Calculated properties

- triclinic Co6PtNi2Al3 (P-1, #2), Pd(Ni), site fraction 1/4: HSE06 electronic density of states near the Fermi level (within about 0.4 eV) 0.238 states/eV per atom, spin polarization around the Fermi energy 2.73 %, total spin moment m_s of the cell 22.67 Bohr magnetons, maximum local spin moment 2.016 Bohr magnetons
- Ag7Al (Fm-3m), Sn substituting for Al, 1 in 4: PBEsol ΔE_sub 0.18 eV
- orthorhombic GaAl2As2Sb (Imm2, #44), neutral V(As), simulation box of 30 atoms: optB88-vdW calculated energy gap between occupied and unoccupied states 0.000 eV
- tetragonal MgVO2 (I41/amd, #141): LAK maximum local spin moment 2.533 Bohr magnetons
- tetragonal NbW3Mo2 (P4/mmm, #123): r2SCAN electronic density of states near the Fermi level (within about 0.4 eV) 0.451 states/eV per atom
- monoclinic Cu4Zn8Sn (C2/m, #12), Al(Zn) (14-fold site), site fraction 1/16: r2SCAN ΔE_sub -0.09 eV
- MgPbSnS3 (P3m1), (11-20) surface, 5.9 Å film: LDA calculated band gap 0.31 eV
- cubic YB6 (Pm-3m, #221): r2SCAN electronic density of states near the Fermi level (within about 0.4 eV) 0.115 states/eV per atom